Simulation summary

gold ruthenium fluoride (Au₂RuF₈) [P1̄]; r2SCAN+rVV10; mean Bader basin volume (Au) 20.6 Å³; mean Bader basin volume (Ru) 9.6 Å³; mean Bader basin volume (F) 13.3 Å³
witherite (BaCO₃); DFT (r2SCAN); mean Bader basin volume (Ba) 24.4 Å³; mean Bader basin volume (C) 3.1 Å³; mean Bader basin volume (O) 16.2 Å³
LaNb2Os2 [I4/mmm]; DFT (r2SCAN); mean Bader basin volume (La) 21.6 Å³; mean Bader basin volume (Nb) 15.6 Å³; mean Bader basin volume (Os) 26.4 Å³
Sr-In compound Sr₃In [P4/mmm]; DFT (r2SCAN); mean Bader basin volume (Sr) 39.9 Å³; mean Bader basin volume (In) 59.7 Å³